Computed values

Within HSE06, Zn on Al's site next to a vacancy of N in wurtzite AlN (space group P63mc) (charge -1, spin 1/2, about Cs symmetry, nucleus: Al with 4 N at 1.87 to 1.89 Å, 3.05 Å from the atom with the most spin) (remark: the isotropic part lacks core polarization) is found to have a principal ²⁷Al hyperfine value (smallest in size) of 14.7 MHz, a principal ²⁷Al hyperfine value (middle in size) of 14.9 MHz and a principal ²⁷Al hyperfine value (largest in size) of 18.9 MHz.